First-principles data

Sr2TeSe (R3m) by r2SCAN + spin-orbit coupling -> spin splitting of the valence band 0.00 meV, spin-orbit-induced spin splitting in the conduction band 0.00 meV, k-linear conduction-band spin-splitting coefficient 0.07 eV Å
In6ICl5 (C2/m) by r2SCAN+rVV10 -> I-site V_zz 11.9 ×10²¹ V/m², iodine electric field gradient (EFG) asymmetry parameter 0.21, magnitude of e²qQ/h at the I site 199 MHz, position of the highest-frequency peak in the iodine NQR spectrum 59.1 MHz
orthorhombic Cr3CoN (Cmcm) by r2SCAN meta-GGA (remark: metallic, and in good metals electrons carry most of the heat) -> bulk/shear modulus ratio 1.57, longitudinal sound velocity v_L 5.72 km s⁻¹, shear wave velocity 3.35 km s⁻¹, average sound velocity 3.72 km s⁻¹, Debye temperature θ_D 497 K, κ_L,min 1.4 W m⁻¹ K⁻¹
monoclinic BaSrAm2O6 (P2_1/m) by r2SCAN shifted to the HSE06 gap -> refractive index n along [010] at λ = 589 nm 2.12, principal refractive index at 589 nm (axis inclined 11° to c) 2.66, RI at 589 nm (vibration direction 11° from a) 2.80
tetragonal Ti2NbAuC (P4/mmm) by r2SCAN meta-GGA -> magnitude of e²qQ/h at the Nb site 181 MHz, position of the highest-frequency peak in the niobium NQR spectrum 30.1 MHz, C-site V_zz -0.45 ×10²¹ V/m², carbon electric field gradient (EFG) asymmetry parameter 0.00
K2TiO2Se (C2/c) by r2SCAN meta-GGA -> K 3p electron count per atom (filled states) 6.0, VBM-referenced center of mass of the occupied K 3p partial DOS -13.15 eV, Ti 3d electron count per atom (filled states) 2.2, VBM-referenced center of mass of the occupied Ti 3d partial DOS -3.27 eV, O 2p electron count per atom (filled states) 4.9, VBM-referenced center of mass of the occupied O 2p partial DOS -2.99 eV
cubic Mg3ZrIr4 (Im-3m) by r2SCAN meta-GGA -> Zr 4d electron count per atom (filled states) 3.1, Zr 4d-band center vs. E_F (occupied states) -3.30 eV, Ir 5d electron count per atom (filled states) 8.4, Ir 5d-band center vs. E_F (occupied states) -2.40 eV
tetragonal NiRh4AuGa2 (P4/mmm) by r2SCAN meta-GGA -> local magnetic moment on Ni 1.12 μB, local magnetic moment on Rh 0.46 μB, local magnetic moment on Au 0.06 μB